Computed values

According to r²SCAN, an O atom (neighbours Ga at 1.85 Å (which has 3 O), Ga at 1.91 Å (4 O), In at 2.40 Å (5 O); 2.74 Å from the defect) at an O vacancy holding one H (charge 0; as H on metal; the missing O was bonded to 2 Ga and 1 Zn; nearest metals Ga at 1.7 Å, Ga at 1.8 Å, Zn at 3.1 Å, Zn at 3.4 Å and In at 3.8 Å) in low-density amorphous InGaZnO<sub>4</sub> (5.24 g/cm³) (remark: a learned potential made the glass; this form is never the stable one in HSE06) has a s-projected atomic spin population (PAW sphere) of 0.006 electrons and an α minus β p-electron population in the atom's PAW sphere of 0.066 electrons.